F/θ-CuAl2(110) (Al termination, 1 adatom/cell), cut with its top layer 1.35 Å above the next (Al) layer, termination variant 1, 163 Å² surface cell; DFT-r2SCAN (remark: not checked against measurements); fraction of reflected electrons with conserved in-plane wavevector 0.87; electron interband reflection coefficient 0.22
N2H4* + Cl* → NH2NH* + HCl* on Mo(110) predosed to 5.3 Cl per nm², slab area 1.12 × 10⁻¹⁴ cm² per cell; optB88-vdW//rev-vdW-DF2 (remark: the same calculation in rev-vdW-DF2 missed its lab check on clean surfaces' barriers; the layer rearranges into a higher form than its reference, and a lower one may exist; the clean surface's value is doubtful); transition-state energy relative to that on the clean surface, both referenced to the gas phase 0.15 eV